Simulation summary

WMn₃P₂As₂ [Pm] | PBEsol | smallest first-neighbour distance of arsenic: 2.324 Å | maximum first-shell As–neighbour separation r_max: 2.739 Å
Nb2AsP [Cm] | PBEsol | smallest first-neighbour distance of arsenic: 2.581 Å | maximum first-shell As–neighbour separation r_max: 2.614 Å
MnCoAs4 [P2/m] | PBEsol | smallest first-neighbour distance of arsenic: 2.354 Å | maximum first-shell As–neighbour separation r_max: 2.517 Å
AsB₃O₆ [C2] | r²SCAN | smallest first-neighbour distance of arsenic: 1.771 Å | maximum first-shell As–neighbour separation r_max: 1.771 Å
Ga3AlAs3Sb [Cm] | r²SCAN | smallest first-neighbour distance of arsenic: 2.435 Å | maximum first-shell As–neighbour separation r_max: 2.498 Å
AlIn₆PAs₆ [Cm] | r²SCAN | smallest first-neighbour distance of arsenic: 2.466 Å | maximum first-shell As–neighbour separation r_max: 2.651 Å
WAs₂ [C2/m] | PBE | smallest first-neighbour distance of arsenic: 2.470 Å | maximum first-shell As–neighbour separation r_max: 2.985 Å
arsenopyrite FeAsS | LDA | smallest first-neighbour distance of arsenic: 2.331 Å | maximum first-shell As–neighbour separation r_max: 2.380 Å
Sn₄LiNaAs₄ [P2/m] | r²SCAN | smallest first-neighbour distance of arsenic: 2.680 Å | maximum first-shell As–neighbour separation r_max: 3.021 Å
AlGa₅P₅As [Cm] | LDA | smallest first-neighbour distance of arsenic: 2.321 Å | maximum first-shell As–neighbour separation r_max: 2.436 Å
GaIn₃SbAs₃ [Pm] | PBE | smallest first-neighbour distance of arsenic: 2.538 Å | maximum first-shell As–neighbour separation r_max: 2.749 Å
Ga3Al2AsSb4 [Cm] | PBEsol | smallest first-neighbour distance of arsenic: 2.471 Å | maximum first-shell As–neighbour separation r_max: 2.528 Å
Zn₂As₃I [C2/c] | PBE | smallest first-neighbour distance of arsenic: 2.455 Å | maximum first-shell As–neighbour separation r_max: 2.560 Å
Al₃GaAs₄ [P2/m] | PBE | smallest first-neighbour distance of arsenic: 2.622 Å | maximum first-shell As–neighbour separation r_max: 2.713 Å
AlIn₄PAs₄ [Cm] | r²SCAN | smallest first-neighbour distance of arsenic: 2.460 Å | maximum first-shell As–neighbour separation r_max: 2.648 Å
Li₂AsPS₆ [Cm] | r²SCAN | smallest first-neighbour distance of arsenic: 2.102 Å | maximum first-shell As–neighbour separation r_max: 2.266 Å